## dissociation equilibrium [Ce(C2H3O2)(H2O)7]²⁺ ⇄ H⁺ + [Ce(C2H3O2)(OH)(H2O)5]⁺ + H2O in aqueous medium, ligand, in any protonation state: acetate
LC-ωPBE-D3(BJ)/SMD//B3LYP-D4 with no outer waters and a literature proton hydration energy results
remark: the same calculation in ωB97M-V/SMD missed its lab check; the method's mean absolute error on like measurements is 4.1 log units
acid dissociation constant (pKa) at 25 °C: 9.7

## Ru(PF3)5 adsorbed on Ru(0001)
r2SCAN+rVV10//rev-vdW-DF2 results
remark: the same calculation in rev-vdW-DF2 missed its lab check on binding energies
harmonic ΔG_ads at 200 °C, 10 Pa: 0.63 eV
harmonic ΔG_ads at 300 °C, 10 Pa: 0.91 eV
harmonic ΔG_ads at 400 °C, 10 Pa: 1.19 eV